Computed values

[HSE06] intermetallic CaNb2IrPt (space group No. 42): density of states within about 0.4 eV of the Fermi level = 0.470 states/eV per atom
[r2SCAN+SOC] intermetallic NbRu5NiAl5 (space group No. 119), V_{Ru}[0] (next to 6 Al, 2 Nb and 6 Ru), 24-atom cell, from the pure elements (remark: doubtful: it includes the strain energy of another functional's geometry): formation energy = 1.94 eV
[PET-OMat-S (machine-learned potential)] intermetallic YbPt3 (space group No. 221): formation energy = -1.08 eV per atom
[HISS] Cs2RbMnO4 (space group Imm2), (100) surface, 9.4 Å film: calculated band gap = 3.63 eV
[rev-vdW-DF2] Ge4BiSb3S4Te6 (space group No. 8): volume = 27.9 Å³ per atom
[PBEsol+DMFT] palladium platinum nickel germanide PdPt2NiGe2 (space group No. 156), (11-20) surface plane, 8.0 Å film: largest lasting moment of a d shell in the paramagnet = 0.094 μB, largest instantaneous moment of a d shell = 0.987 μB, mass enhancement of the quasiparticles = 1.142
[LDA] NbTi5C3N3 (space group No. 156): density of states within about 0.4 eV of the Fermi level = 0.344 states/eV per atom
[HSE06] magnesium manganese nitride Mg3MnN3 (space group No. 143), V_{Mn}[0], 42-atom cell: calculated gap between filled and empty levels = 0.911 eV, net spin moment of the cell = 1 μB, largest spin moment on one atom = 2.048 μB
[r2SCAN] magnesium mercury beryllium sulfide MgHgBeS3 (space group No. 156), (11-20) surface plane, 5.8 Å film: mean distance to the nearest neighbour = 2.235 Å, distance between the film's outermost nuclei = 4.488 Å, shortest distance between two atoms = 2.027 Å
[HSE06] RhAu4, (101) film, about 10 Å thick ({531} on the underlying cubic axes): calculated band gap = 0.00 eV
[HSE06] Sc2Y3SiTe5 (space group No. 12) (remark: doubtful: it includes the strain energy of another functional's geometry): formation energy = -1.45 eV per atom
[PET-OMat-S (machine-learned potential)] SnPb3Se2Te2 (space group No. 8): shear modulus (Hill average) = 13.97 GPa, Young's modulus (Hill average) = 36.88 GPa, Poisson's ratio (Hill average) = 0.321, longitudinal speed of sound in a polycrystal = 2.668 km/s, transverse speed of sound in a polycrystal = 1.371 km/s, elastic Debye temperature = 143.7 K
[PBEsol] Ga2Mg3Bi3 (space group Fmmm) (remark: doubtful): density of states within about 0.4 eV of the Fermi level = 0.376 states/eV per atom
[PBEsol] AgGa2Se4 (space group P-42m), Au substituting for Ag, 1 in 4: density of states within about 0.4 eV of the Fermi level = 0.410 states/eV per atom
[MS-B86bl] scandium zirconium nitride ScZr4N4 (space group No. 87), P_{N}, 1 in 16 (remark: doubtful: it includes the strain energy of another functional's geometry): substitution energy = 2.27 eV
[PBEsol] normal spinel Al2NiO4, Mg_{Al}, 1 in 8: density of states within about 0.4 eV of the Fermi level = 0.365 states/eV per atom, spin polarisation near the Fermi level = -99.70 %, net spin moment of the cell = 9 μB, largest spin moment on one atom = 1.624 μB
[HSE06] BaGa3Al, (100) film, about 11 Å thick, with Sn for the outermost Al: calculated band gap = 0.00 eV
[HSE06] Ga2AlSb3 (space group Cm), neutral Ga vacancy, 36-atom cell: calculated widest gap near the Fermi level = 0.749 eV, calculated gap between filled and empty levels = 0.000 eV
[PBEsol] manganese germanide Mn2Ge (space group No. 189): magnetic moment = 1.85 μB per atom
[HSEsol] ordered Mg0.4Zn0.6O (space group No. 44): calculated band gap = 3.22 eV; vs experiment: Mg0.4Zn0.6O (alloy, wurtzite, P63mc): optical gap 4.35 eV (film, 298 K, approximate, excitonic absorption edge, barrier layers, optical transmittance)
[HSE06] barium iron rhodium arsenide BaFeRhAs2 (space group No. 119), (100) surface plane, 4.0 Å film: magnetic moment = 0.74 μB per atom
[rSCAN] ordered In0.5Al0.5P0.25Sb0.25As0.5 (space group No. 35): electron effective mass = 0.11 electron masses
[LDA] Ge7S3Se2Te2 (space group Cm), neutral Se-on-Ge antisite (site 5 of 7), 42-atom cell: calculated gap between filled and empty levels = 0.000 eV
[PBEsol+U] full-Heusler PbPd2Dy (remark: doubtful: the run may have ended in a false, metastable or unconverged electronic or spin state): density of states within about 0.4 eV of the Fermi level = 1.286 states/eV per atom, spin polarisation near the Fermi level = -61.25 %, largest spin moment on one atom = 4.373 μB
[HSE06] GeI2 (space group No. 164), 2D sheet, 4 layers: ionization energy = 6.21 eV
[DSH] YGe2TaO8 (space group No. 82): calculated widest gap near the Fermi level = 6.034 eV, calculated gap between filled and empty levels = 6.034 eV
[PBEsol] Au3Ag4Sn2 (space group C2/m), neutral Au vacancy (next to 8 Ag and 4 Sn), 36-atom cell: density of states within about 0.4 eV of the Fermi level = 0.313 states/eV per atom
[LDA] intermetallic MnCoPt2Ni2 (space group No. 10), (001) surface plane, 19.0 Å film: calculated band gap = 0.00 eV
[r2SCAN] intermetallic Ti2ZnAl3 (space group No. 194), (10-10) surface plane, 4.4 Å film: work function = 4.16 eV
[HSE06] intermetallic Pd6Ag5Bi (space group No. 65), (010) surface plane, 12.5 Å film: calculated band gap = 0.00 eV
[HSE06] intermetallic Rh4InSn6 (space group No. 121), (001) surface plane, 9.7 Å film (remark: doubtful): density of states within about 0.2 eV of the Fermi level = 0.381 states/eV per atom
[sX-LDA] ordered Sn0.5Ge0.5HfBr6 (space group No. 12): calculated band gap = 2.67 eV